Calculated properties

Fe6Al3VSi2 (space group Cmmm) (+1.6% uniaxial strain along [001]) was studied in PBEsol, where its lowest zone-centre optic mode frequency (negative when imaginary) equals 187.8 cm⁻¹.